DFT results

With Boltzmann equation in PET-MAD, on a structure that the potential relaxed and DFT didn't, we obtain for BaCaSi [F-43m] (temperature: 300) a directionally averaged lattice contribution to the thermal conductivity at 300 K (MLFF + BTE) of 3.76 W/(m K), a phonon thermal conductivity in the direction of highest conductivity at 300 K from Boltzmann transport calculations with an ML potential of 3.76 W/(m K), a lowest principal lattice thermal conductivity (LTC) at 300 K from a phonon BTE calculation with a machine learning potential (MLP) of 3.76 W/(m K), a κph anisotropy ratio (max/min, 300 K, MLFF + BTE) of 1.00, an average lattice thermal conductivity without isotope scattering at 300 K from the Boltzmann transport equation with a machine-learned interatomic potential of 3.78 W/(m K) and a phonon ⟨Γ/ω⟩ at 300 K (MLIP, BTE) of 3.80 %.
Calculations on Mg4HfS6 [C2/m] (temperature: 300) with Boltzmann equation in PET-MAD, on a structure that the potential relaxed and DFT didn't yield a directionally averaged lattice contribution to the thermal conductivity at 300 K (MLFF + BTE) of 2.98 W/(m K), a phonon thermal conductivity in the direction of highest conductivity at 300 K from Boltzmann transport calculations with an ML potential of 3.42 W/(m K), a lowest principal lattice thermal conductivity (LTC) at 300 K from a phonon BTE calculation with a machine learning potential (MLP) of 2.49 W/(m K), a κph anisotropy ratio (max/min, 300 K, MLFF + BTE) of 1.37, an average lattice thermal conductivity without isotope scattering at 300 K from the Boltzmann transport equation with a machine-learned interatomic potential of 3.01 W/(m K) and a phonon ⟨Γ/ω⟩ at 300 K (MLIP, BTE) of 2.50 %.
With Boltzmann equation in PET-MAD, on a structure that the potential relaxed and DFT didn't, we obtain for ScAlF6 [R-3] (temperature: 300) a directionally averaged lattice contribution to the thermal conductivity at 300 K (MLFF + BTE) of 5.21 W/(m K), a phonon thermal conductivity in the direction of highest conductivity at 300 K from Boltzmann transport calculations with an ML potential of 6.13 W/(m K), a lowest principal lattice thermal conductivity (LTC) at 300 K from a phonon BTE calculation with a machine learning potential (MLP) of 4.75 W/(m K), a κph anisotropy ratio (max/min, 300 K, MLFF + BTE) of 1.29, an average lattice thermal conductivity without isotope scattering at 300 K from the Boltzmann transport equation with a machine-learned interatomic potential of 5.21 W/(m K) and a phonon ⟨Γ/ω⟩ at 300 K (MLIP, BTE) of 2.34 %.
Calculations on GaGe2Si4As [Pmm2] (temperature: 300) with Boltzmann equation in PET-MAD, on a structure that the potential relaxed and DFT didn't yield a directionally averaged lattice contribution to the thermal conductivity at 300 K (MLFF + BTE) of 49.90 W/(m K), a phonon thermal conductivity in the direction of highest conductivity at 300 K from Boltzmann transport calculations with an ML potential of 57.14 W/(m K), a lowest principal lattice thermal conductivity (LTC) at 300 K from a phonon BTE calculation with a machine learning potential (MLP) of 37.17 W/(m K), a κph anisotropy ratio (max/min, 300 K, MLFF + BTE) of 1.54, an average lattice thermal conductivity without isotope scattering at 300 K from the Boltzmann transport equation with a machine-learned interatomic potential of 54.55 W/(m K) and a phonon ⟨Γ/ω⟩ at 300 K (MLIP, BTE) of 0.35 %.
With Boltzmann equation in PET-MAD, on a structure that the potential relaxed and DFT didn't, we obtain for BeSnP2 [I-42d] (temperature: 300, grain: 20) a directionally averaged lattice contribution to the thermal conductivity at 300 K (MLFF + BTE) of 32.98 W/(m K), a phonon thermal conductivity in the direction of highest conductivity at 300 K from Boltzmann transport calculations with an ML potential of 34.02 W/(m K), a lowest principal lattice thermal conductivity (LTC) at 300 K from a phonon BTE calculation with a machine learning potential (MLP) of 30.89 W/(m K), a κph anisotropy ratio (max/min, 300 K, MLFF + BTE) of 1.10, an average lattice thermal conductivity without isotope scattering at 300 K from the Boltzmann transport equation with a machine-learned interatomic potential of 38.31 W/(m K) and a phonon ⟨Γ/ω⟩ at 300 K (MLIP, BTE) of 0.31 %.
Calculations on FeAuO2 [R-3m] (temperature: 300, grain: 50) with Boltzmann equation in PET-OMat, on a structure that the potential relaxed and DFT didn't yield a directionally averaged lattice contribution to the thermal conductivity at 300 K (MLFF + BTE) of 22.81 W/(m K), a phonon thermal conductivity in the direction of highest conductivity at 300 K from Boltzmann transport calculations with an ML potential of 35.18 W/(m K), a lowest principal lattice thermal conductivity (LTC) at 300 K from a phonon BTE calculation with a machine learning potential (MLP) of 16.62 W/(m K), a κph anisotropy ratio (max/min, 300 K, MLFF + BTE) of 2.12, an average lattice thermal conductivity without isotope scattering at 300 K from the Boltzmann transport equation with a machine-learned interatomic potential of 22.85 W/(m K) and a phonon ⟨Γ/ω⟩ at 300 K (MLIP, BTE) of 1.38 %.
With Boltzmann equation in PET-OMat, on a structure that the potential relaxed and DFT didn't, we obtain for BaNd2BeO5 [I4/mcm] (temperature: 300) a directionally averaged lattice contribution to the thermal conductivity at 300 K (MLFF + BTE) of 4.41 W/(m K), a phonon thermal conductivity in the direction of highest conductivity at 300 K from Boltzmann transport calculations with an ML potential of 4.89 W/(m K), a lowest principal lattice thermal conductivity (LTC) at 300 K from a phonon BTE calculation with a machine learning potential (MLP) of 4.17 W/(m K), a κph anisotropy ratio (max/min, 300 K, MLFF + BTE) of 1.17, an average lattice thermal conductivity without isotope scattering at 300 K from the Boltzmann transport equation with a machine-learned interatomic potential of 4.45 W/(m K) and a phonon ⟨Γ/ω⟩ at 300 K (MLIP, BTE) of 2.32 %.
With Boltzmann equation in PET-MAD, on a structure that the potential relaxed and DFT didn't, we obtain for Ag2BaLa2Te5 [P21/c] (temperature: 300) a directionally averaged lattice contribution to the thermal conductivity at 300 K (MLFF + BTE) of 0.68 W/(m K), a phonon thermal conductivity in the direction of highest conductivity at 300 K from Boltzmann transport calculations with an ML potential of 0.85 W/(m K), a lowest principal lattice thermal conductivity (LTC) at 300 K from a phonon BTE calculation with a machine learning potential (MLP) of 0.50 W/(m K), a κph anisotropy ratio (max/min, 300 K, MLFF + BTE) of 1.71, an average lattice thermal conductivity without isotope scattering at 300 K from the Boltzmann transport equation with a machine-learned interatomic potential of 0.68 W/(m K) and a phonon ⟨Γ/ω⟩ at 300 K (MLIP, BTE) of 3.02 %.
With Boltzmann equation in PET-MAD, on a structure that the potential relaxed and DFT didn't, we obtain for CaAlON [P3m1] (temperature: 300) a directionally averaged lattice contribution to the thermal conductivity at 300 K (MLFF + BTE) of 30.71 W/(m K), a phonon thermal conductivity in the direction of highest conductivity at 300 K from Boltzmann transport calculations with an ML potential of 31.66 W/(m K), a lowest principal lattice thermal conductivity (LTC) at 300 K from a phonon BTE calculation with a machine learning potential (MLP) of 28.79 W/(m K), a κph anisotropy ratio (max/min, 300 K, MLFF + BTE) of 1.10, an average lattice thermal conductivity without isotope scattering at 300 K from the Boltzmann transport equation with a machine-learned interatomic potential of 31.20 W/(m K) and a phonon ⟨Γ/ω⟩ at 300 K (MLIP, BTE) of 0.90 %.
With Boltzmann equation in PET-MAD, on a structure that the potential relaxed and DFT didn't, we obtain for BeAl2O4 [Pnma] (temperature: 300) a directionally averaged lattice contribution to the thermal conductivity at 300 K (MLFF + BTE) of 25.96 W/(m K), a phonon thermal conductivity in the direction of highest conductivity at 300 K from Boltzmann transport calculations with an ML potential of 30.62 W/(m K), a lowest principal lattice thermal conductivity (LTC) at 300 K from a phonon BTE calculation with a machine learning potential (MLP) of 18.80 W/(m K), a κph anisotropy ratio (max/min, 300 K, MLFF + BTE) of 1.63, an average lattice thermal conductivity without isotope scattering at 300 K from the Boltzmann transport equation with a machine-learned interatomic potential of 25.99 W/(m K) and a phonon ⟨Γ/ω⟩ at 300 K (MLIP, BTE) of 0.66 %. Experimentally, it has a thermal conductivity of 23 W/(m K) (single crystal, undoped).
Calculations on MgAl3SiN5 [P21] (temperature: 300) with Boltzmann equation in PET-MAD, on a structure that the potential relaxed and DFT didn't yield a directionally averaged lattice contribution to the thermal conductivity at 300 K (MLFF + BTE) of 98.53 W/(m K), a phonon thermal conductivity in the direction of highest conductivity at 300 K from Boltzmann transport calculations with an ML potential of 105.21 W/(m K), a lowest principal lattice thermal conductivity (LTC) at 300 K from a phonon BTE calculation with a machine learning potential (MLP) of 93.18 W/(m K), a κph anisotropy ratio (max/min, 300 K, MLFF + BTE) of 1.13, an average lattice thermal conductivity without isotope scattering at 300 K from the Boltzmann transport equation with a machine-learned interatomic potential of 101.91 W/(m K) and a phonon ⟨Γ/ω⟩ at 300 K (MLIP, BTE) of 0.27 %.
With Boltzmann equation in PET-MAD, on a structure that the potential relaxed and DFT didn't, we obtain for MgGeO3 [R-3] (temperature: 300) a directionally averaged lattice contribution to the thermal conductivity at 300 K (MLFF + BTE) of 15.81 W/(m K), a phonon thermal conductivity in the direction of highest conductivity at 300 K from Boltzmann transport calculations with an ML potential of 16.82 W/(m K), a lowest principal lattice thermal conductivity (LTC) at 300 K from a phonon BTE calculation with a machine learning potential (MLP) of 13.79 W/(m K), a κph anisotropy ratio (max/min, 300 K, MLFF + BTE) of 1.22, an average lattice thermal conductivity without isotope scattering at 300 K from the Boltzmann transport equation with a machine-learned interatomic potential of 16.26 W/(m K) and a phonon ⟨Γ/ω⟩ at 300 K (MLIP, BTE) of 1.17 %.
With Boltzmann equation in PET-MAD, on a structure that the potential relaxed and DFT didn't, we obtain for Al3SbTe3 [Amm2] (temperature: 300) a directionally averaged lattice contribution to the thermal conductivity at 300 K (MLFF + BTE) of 3.94 W/(m K), a phonon thermal conductivity in the direction of highest conductivity at 300 K from Boltzmann transport calculations with an ML potential of 6.67 W/(m K), a lowest principal lattice thermal conductivity (LTC) at 300 K from a phonon BTE calculation with a machine learning potential (MLP) of 2.15 W/(m K), a κph anisotropy ratio (max/min, 300 K, MLFF + BTE) of 3.10, an average lattice thermal conductivity without isotope scattering at 300 K from the Boltzmann transport equation with a machine-learned interatomic potential of 4.04 W/(m K) and a phonon ⟨Γ/ω⟩ at 300 K (MLIP, BTE) of 0.90 %.
Calculations on MgMnB2O6 [R-3] (temperature: 300) with Boltzmann equation in PET-OMat, on a structure that the potential relaxed and DFT didn't yield a directionally averaged lattice contribution to the thermal conductivity at 300 K (MLFF + BTE) of 18.04 W/(m K), a phonon thermal conductivity in the direction of highest conductivity at 300 K from Boltzmann transport calculations with an ML potential of 21.24 W/(m K), a lowest principal lattice thermal conductivity (LTC) at 300 K from a phonon BTE calculation with a machine learning potential (MLP) of 11.64 W/(m K), a κph anisotropy ratio (max/min, 300 K, MLFF + BTE) of 1.82, an average lattice thermal conductivity without isotope scattering at 300 K from the Boltzmann transport equation with a machine-learned interatomic potential of 18.43 W/(m K) and a phonon ⟨Γ/ω⟩ at 300 K (MLIP, BTE) of 0.80 %.
With Boltzmann equation in PET-MAD, on a structure that the potential relaxed and DFT didn't, we obtain for HfSe2S [P21/m] (temperature: 300) a directionally averaged lattice contribution to the thermal conductivity at 300 K (MLFF + BTE) of 2.56 W/(m K), a phonon thermal conductivity in the direction of highest conductivity at 300 K from Boltzmann transport calculations with an ML potential of 4.44 W/(m K), a lowest principal lattice thermal conductivity (LTC) at 300 K from a phonon BTE calculation with a machine learning potential (MLP) of 0.29 W/(m K), a κph anisotropy ratio (max/min, 300 K, MLFF + BTE) of 15.29, an average lattice thermal conductivity without isotope scattering at 300 K from the Boltzmann transport equation with a machine-learned interatomic potential of 2.58 W/(m K) and a phonon ⟨Γ/ω⟩ at 300 K (MLIP, BTE) of 4.95 %.
With Boltzmann equation in PET-MAD, on a structure that the potential relaxed and DFT didn't, we obtain for LiCaN [Pnma] (temperature: 300) a directionally averaged lattice contribution to the thermal conductivity at 300 K (MLFF + BTE) of 5.68 W/(m K), a phonon thermal conductivity in the direction of highest conductivity at 300 K from Boltzmann transport calculations with an ML potential of 6.83 W/(m K), a lowest principal lattice thermal conductivity (LTC) at 300 K from a phonon BTE calculation with a machine learning potential (MLP) of 4.80 W/(m K), a κph anisotropy ratio (max/min, 300 K, MLFF + BTE) of 1.42, an average lattice thermal conductivity without isotope scattering at 300 K from the Boltzmann transport equation with a machine-learned interatomic potential of 5.74 W/(m K) and a phonon ⟨Γ/ω⟩ at 300 K (MLIP, BTE) of 2.56 %.
With Boltzmann equation in PET-MAD, on a structure that the potential relaxed and DFT didn't, we obtain for Li2CuBi [F-43m] (temperature: 300) a directionally averaged lattice contribution to the thermal conductivity at 300 K (MLFF + BTE) of 2.48 W/(m K), a phonon thermal conductivity in the direction of highest conductivity at 300 K from Boltzmann transport calculations with an ML potential of 2.48 W/(m K), a lowest principal lattice thermal conductivity (LTC) at 300 K from a phonon BTE calculation with a machine learning potential (MLP) of 2.48 W/(m K), a κph anisotropy ratio (max/min, 300 K, MLFF + BTE) of 1.00, an average lattice thermal conductivity without isotope scattering at 300 K from the Boltzmann transport equation with a machine-learned interatomic potential of 2.50 W/(m K) and a phonon ⟨Γ/ω⟩ at 300 K (MLIP, BTE) of 6.63 %.
With Boltzmann equation in PET-MAD, on a structure that the potential relaxed and DFT didn't, we obtain for AgScSe2 [P-3m1] (temperature: 300) a directionally averaged lattice contribution to the thermal conductivity at 300 K (MLFF + BTE) of 1.13 W/(m K), a phonon thermal conductivity in the direction of highest conductivity at 300 K from Boltzmann transport calculations with an ML potential of 1.33 W/(m K), a lowest principal lattice thermal conductivity (LTC) at 300 K from a phonon BTE calculation with a machine learning potential (MLP) of 0.72 W/(m K), a κph anisotropy ratio (max/min, 300 K, MLFF + BTE) of 1.86, an average lattice thermal conductivity without isotope scattering at 300 K from the Boltzmann transport equation with a machine-learned interatomic potential of 1.13 W/(m K) and a phonon ⟨Γ/ω⟩ at 300 K (MLIP, BTE) of 7.50 %.
Calculations on Ag4Bi2O5 [Pnna] (temperature: 300) with Boltzmann equation in PET-MAD, on a structure that the potential relaxed and DFT didn't yield a directionally averaged lattice contribution to the thermal conductivity at 300 K (MLFF + BTE) of 0.84 W/(m K), a phonon thermal conductivity in the direction of highest conductivity at 300 K from Boltzmann transport calculations with an ML potential of 1.13 W/(m K), a lowest principal lattice thermal conductivity (LTC) at 300 K from a phonon BTE calculation with a machine learning potential (MLP) of 0.67 W/(m K), a κph anisotropy ratio (max/min, 300 K, MLFF + BTE) of 1.68, an average lattice thermal conductivity without isotope scattering at 300 K from the Boltzmann transport equation with a machine-learned interatomic potential of 0.84 W/(m K) and a phonon ⟨Γ/ω⟩ at 300 K (MLIP, BTE) of 4.99 %.
Calculations on LiLaPt2O4 [Ama2] (temperature: 300) with Boltzmann equation in PET-MAD, on a structure that the potential relaxed and DFT didn't yield a directionally averaged lattice contribution to the thermal conductivity at 300 K (MLFF + BTE) of 8.36 W/(m K), a phonon thermal conductivity in the direction of highest conductivity at 300 K from Boltzmann transport calculations with an ML potential of 8.87 W/(m K), a lowest principal lattice thermal conductivity (LTC) at 300 K from a phonon BTE calculation with a machine learning potential (MLP) of 7.69 W/(m K), a κph anisotropy ratio (max/min, 300 K, MLFF + BTE) of 1.15, an average lattice thermal conductivity without isotope scattering at 300 K from the Boltzmann transport equation with a machine-learned interatomic potential of 8.41 W/(m K) and a phonon ⟨Γ/ω⟩ at 300 K (MLIP, BTE) of 1.44 %.
Calculations on LiBS2 [I-42d] (temperature: 300) with Boltzmann equation in PET-MAD, on a structure that the potential relaxed and DFT didn't yield a directionally averaged lattice contribution to the thermal conductivity at 300 K (MLFF + BTE) of 13.27 W/(m K), a phonon thermal conductivity in the direction of highest conductivity at 300 K from Boltzmann transport calculations with an ML potential of 13.68 W/(m K), a lowest principal lattice thermal conductivity (LTC) at 300 K from a phonon BTE calculation with a machine learning potential (MLP) of 12.46 W/(m K), a κph anisotropy ratio (max/min, 300 K, MLFF + BTE) of 1.10, an average lattice thermal conductivity without isotope scattering at 300 K from the Boltzmann transport equation with a machine-learned interatomic potential of 13.61 W/(m K) and a phonon ⟨Γ/ω⟩ at 300 K (MLIP, BTE) of 1.12 %.
Calculations on Mg2GeSiN4 [Pmn21] (temperature: 300) with Boltzmann equation in PET-MAD, on a structure that the potential relaxed and DFT didn't yield a directionally averaged lattice contribution to the thermal conductivity at 300 K (MLFF + BTE) of 61.70 W/(m K), a phonon thermal conductivity in the direction of highest conductivity at 300 K from Boltzmann transport calculations with an ML potential of 71.33 W/(m K), a lowest principal lattice thermal conductivity (LTC) at 300 K from a phonon BTE calculation with a machine learning potential (MLP) of 46.99 W/(m K), a κph anisotropy ratio (max/min, 300 K, MLFF + BTE) of 1.52, an average lattice thermal conductivity without isotope scattering at 300 K from the Boltzmann transport equation with a machine-learned interatomic potential of 66.78 W/(m K) and a phonon ⟨Γ/ω⟩ at 300 K (MLIP, BTE) of 0.41 %.
With Boltzmann equation in PET-MAD, on a structure that the potential relaxed and DFT didn't, we obtain for ZnWN2 [P3m1] (temperature: 300) a directionally averaged lattice contribution to the thermal conductivity at 300 K (MLFF + BTE) of 27.83 W/(m K), a phonon thermal conductivity in the direction of highest conductivity at 300 K from Boltzmann transport calculations with an ML potential of 36.75 W/(m K), a lowest principal lattice thermal conductivity (LTC) at 300 K from a phonon BTE calculation with a machine learning potential (MLP) of 9.99 W/(m K), a κph anisotropy ratio (max/min, 300 K, MLFF + BTE) of 3.68, an average lattice thermal conductivity without isotope scattering at 300 K from the Boltzmann transport equation with a machine-learned interatomic potential of 29.78 W/(m K) and a phonon ⟨Γ/ω⟩ at 300 K (MLIP, BTE) of 1.03 %.
With Boltzmann equation in PET-MAD, on a structure that the potential relaxed and DFT didn't, we obtain for SnGeO4 [Cmmm] (temperature: 300) a directionally averaged lattice contribution to the thermal conductivity at 300 K (MLFF + BTE) of 32.12 W/(m K), a phonon thermal conductivity in the direction of highest conductivity at 300 K from Boltzmann transport calculations with an ML potential of 38.08 W/(m K), a lowest principal lattice thermal conductivity (LTC) at 300 K from a phonon BTE calculation with a machine learning potential (MLP) of 24.80 W/(m K), a κph anisotropy ratio (max/min, 300 K, MLFF + BTE) of 1.54, an average lattice thermal conductivity without isotope scattering at 300 K from the Boltzmann transport equation with a machine-learned interatomic potential of 33.45 W/(m K) and a phonon ⟨Γ/ω⟩ at 300 K (MLIP, BTE) of 1.06 %.
Calculations on BaSrScGaO5 [Cm] (temperature: 300) with Boltzmann equation in PET-MAD, on a structure that the potential relaxed and DFT didn't yield a directionally averaged lattice contribution to the thermal conductivity at 300 K (MLFF + BTE) of 1.66 W/(m K), a phonon thermal conductivity in the direction of highest conductivity at 300 K from Boltzmann transport calculations with an ML potential of 1.83 W/(m K), a lowest principal lattice thermal conductivity (LTC) at 300 K from a phonon BTE calculation with a machine learning potential (MLP) of 1.36 W/(m K), a κph anisotropy ratio (max/min, 300 K, MLFF + BTE) of 1.35, an average lattice thermal conductivity without isotope scattering at 300 K from the Boltzmann transport equation with a machine-learned interatomic potential of 1.66 W/(m K) and a phonon ⟨Γ/ω⟩ at 300 K (MLIP, BTE) of 4.59 %.
Calculations on CaSnB2O6 [R-3] (temperature: 300) with Boltzmann equation in PET-MAD, on a structure that the potential relaxed and DFT didn't yield a directionally averaged lattice contribution to the thermal conductivity at 300 K (MLFF + BTE) of 10.88 W/(m K), a phonon thermal conductivity in the direction of highest conductivity at 300 K from Boltzmann transport calculations with an ML potential of 12.40 W/(m K), a lowest principal lattice thermal conductivity (LTC) at 300 K from a phonon BTE calculation with a machine learning potential (MLP) of 7.84 W/(m K), a κph anisotropy ratio (max/min, 300 K, MLFF + BTE) of 1.58, an average lattice thermal conductivity without isotope scattering at 300 K from the Boltzmann transport equation with a machine-learned interatomic potential of 11.18 W/(m K) and a phonon ⟨Γ/ω⟩ at 300 K (MLIP, BTE) of 1.30 %.
With Boltzmann equation in PET-MAD, on a structure that the potential relaxed and DFT didn't, we obtain for GaAl2AsSe3 [Pmm2] (temperature: 300) a directionally averaged lattice contribution to the thermal conductivity at 300 K (MLFF + BTE) of 11.06 W/(m K), a phonon thermal conductivity in the direction of highest conductivity at 300 K from Boltzmann transport calculations with an ML potential of 16.60 W/(m K), a lowest principal lattice thermal conductivity (LTC) at 300 K from a phonon BTE calculation with a machine learning potential (MLP) of 7.96 W/(m K), a κph anisotropy ratio (max/min, 300 K, MLFF + BTE) of 2.09, an average lattice thermal conductivity without isotope scattering at 300 K from the Boltzmann transport equation with a machine-learned interatomic potential of 11.55 W/(m K) and a phonon ⟨Γ/ω⟩ at 300 K (MLIP, BTE) of 0.82 %.
Calculations on LiGa3SnP4 [P3m1] (temperature: 300) with Boltzmann equation in PET-MAD, on a structure that the potential relaxed and DFT didn't yield a directionally averaged lattice contribution to the thermal conductivity at 300 K (MLFF + BTE) of 4.14 W/(m K), a phonon thermal conductivity in the direction of highest conductivity at 300 K from Boltzmann transport calculations with an ML potential of 5.81 W/(m K), a lowest principal lattice thermal conductivity (LTC) at 300 K from a phonon BTE calculation with a machine learning potential (MLP) of 0.80 W/(m K), a κph anisotropy ratio (max/min, 300 K, MLFF + BTE) of 7.26, an average lattice thermal conductivity without isotope scattering at 300 K from the Boltzmann transport equation with a machine-learned interatomic potential of 4.21 W/(m K) and a phonon ⟨Γ/ω⟩ at 300 K (MLIP, BTE) of 4.06 %.
Calculations on Ca3Bi2O6 [P21/c] (temperature: 300) with Boltzmann equation in PET-MAD, on a structure that the potential relaxed and DFT didn't yield a directionally averaged lattice contribution to the thermal conductivity at 300 K (MLFF + BTE) of 1.43 W/(m K), a phonon thermal conductivity in the direction of highest conductivity at 300 K from Boltzmann transport calculations with an ML potential of 1.59 W/(m K), a lowest principal lattice thermal conductivity (LTC) at 300 K from a phonon BTE calculation with a machine learning potential (MLP) of 1.22 W/(m K), a κph anisotropy ratio (max/min, 300 K, MLFF + BTE) of 1.31, an average lattice thermal conductivity without isotope scattering at 300 K from the Boltzmann transport equation with a machine-learned interatomic potential of 1.43 W/(m K) and a phonon ⟨Γ/ω⟩ at 300 K (MLIP, BTE) of 3.57 %.
With Boltzmann equation in PET-MAD, on a structure that the potential relaxed and DFT didn't, we obtain for Cs3TlCu4Ge4Se12 [P4cc] (temperature: 300) a directionally averaged lattice contribution to the thermal conductivity at 300 K (MLFF + BTE) of 0.32 W/(m K), a phonon thermal conductivity in the direction of highest conductivity at 300 K from Boltzmann transport calculations with an ML potential of 0.58 W/(m K), a lowest principal lattice thermal conductivity (LTC) at 300 K from a phonon BTE calculation with a machine learning potential (MLP) of 0.19 W/(m K), a κph anisotropy ratio (max/min, 300 K, MLFF + BTE) of 3.13, an average lattice thermal conductivity without isotope scattering at 300 K from the Boltzmann transport equation with a machine-learned interatomic potential of 0.32 W/(m K) and a phonon ⟨Γ/ω⟩ at 300 K (MLIP, BTE) of 7.58 %.
With Boltzmann equation in PET-OMat, on a structure that the potential relaxed and DFT didn't, we obtain for GaCrF6 [P312] (temperature: 300) a directionally averaged lattice contribution to the thermal conductivity at 300 K (MLFF + BTE) of 11.33 W/(m K), a phonon thermal conductivity in the direction of highest conductivity at 300 K from Boltzmann transport calculations with an ML potential of 14.88 W/(m K), a lowest principal lattice thermal conductivity (LTC) at 300 K from a phonon BTE calculation with a machine learning potential (MLP) of 9.56 W/(m K), a κph anisotropy ratio (max/min, 300 K, MLFF + BTE) of 1.56, an average lattice thermal conductivity without isotope scattering at 300 K from the Boltzmann transport equation with a machine-learned interatomic potential of 11.37 W/(m K) and a phonon ⟨Γ/ω⟩ at 300 K (MLIP, BTE) of 1.55 %.
Calculations on Rb2SrBeI4Br2 [Cmc21] (temperature: 300) with Boltzmann equation in PET-MAD, on a structure that the potential relaxed and DFT didn't yield a directionally averaged lattice contribution to the thermal conductivity at 300 K (MLFF + BTE) of 0.26 W/(m K), a phonon thermal conductivity in the direction of highest conductivity at 300 K from Boltzmann transport calculations with an ML potential of 0.31 W/(m K), a lowest principal lattice thermal conductivity (LTC) at 300 K from a phonon BTE calculation with a machine learning potential (MLP) of 0.22 W/(m K), a κph anisotropy ratio (max/min, 300 K, MLFF + BTE) of 1.42, an average lattice thermal conductivity without isotope scattering at 300 K from the Boltzmann transport equation with a machine-learned interatomic potential of 0.26 W/(m K) and a phonon ⟨Γ/ω⟩ at 300 K (MLIP, BTE) of 7.33 %.